DFT results

We ran r2SCAN+rVV10 with HSE06 band edges on the NaMgAs (101)/Pr₂O₂Te (103) interface, fit 2 (remark: 4f levels left out) and found that its valence band discontinuity ΔEv (positive if higher in the film) is 0.477 eV and its conduction band discontinuity ΔEc (positive if higher in the film) is -0.0145 eV.
We ran HSE06+SOC on the In₀.₇₅Al₀.₂₅As₀.₃₁₂₅P₀.₁₂₅Sb₀.₅₆₂₅/Zn₀.₃₁₂₅Mg₀.₆₈₇₅Te interface, coherently strained to (110)-oriented MgSe₀.₁₈₇₅Te₀.₈₁₂₅ and found that its valence band discontinuity ΔEv (positive if higher in the first layer) is 1.04 eV, its calculated band gap Eg of the first layer is 0.211 eV and its calculated band gap Eg of the second layer is 2.53 eV.